Simulation summary

InGaZnO4 in the amorphous phase, Ga atom (bonded to 4 O; 2.80 Å from the defect) at an O vacancy (charge +2; the missing O was bonded to 1 In, 2 Ga and 1 Zn; nearest metals Ga at 2.3 Å, In at 2.4 Å, Ga at 2.5 Å, Ga at 2.8 Å and Zn at 2.9 Å); r²SCAN (remark: such values missed their lab check; a learned potential made the glass); ⁷¹Ga C_Q 12.9 MHz; EFG tensor asymmetry 0.28